First-principles data

| Formula | Theory | Remark | Work of separation per unit area [J/m^2] |
|---|---|---|---|
| Ti3InN(111) (Pm-3m) on GeSb2Te4(0001) (R-3m) | r²SCAN+rVV10 | this method failed a lab check: work of separation | 2.18 |